Computed values

With r2SCAN-D4//ωB97X-D3(BJ), we obtain for the gas-phase dissociative electron attachment e⁻ + BCl2(iPr-amd) → BCl(iPr-amd)⁻ + Cl (iPr-amd: N,N'-diisopropylacetamidinato) (remark: not checked against measurements) a 0 K thermochemical threshold energy of 3.90 eV.

Calculations on the gas-phase dissociative electron attachment e⁻ + SiEt(NMe2)2 → Si(NMe2)2 + C2H5⁻ with CCSD(T)//ωB97X-D3(BJ) (remark: not checked against measurements) yield a 0 K thermochemical threshold energy of 1.78 eV.

With r2SCAN-D4//ωB97X-D3(BJ), we obtain for the gas-phase dissociative electron attachment e⁻ + NbO(OH)(OiPr)2 → NbO(OiPr)2 + OH⁻ (remark: not checked against measurements) a 0 K thermochemical threshold energy of 3.46 eV.

Calculations on the gas-phase dissociative ionization e⁻ + HiPr-fmd → CH3CHNHCHNCH(CH3)2⁺ + CH3 + 2 e⁻ (parent molecule: N,N'-diisopropylformamidine) with CCSD(T)//ωB97X-D3(BJ) yield a 0 K thermochemical threshold energy of 9.19 eV.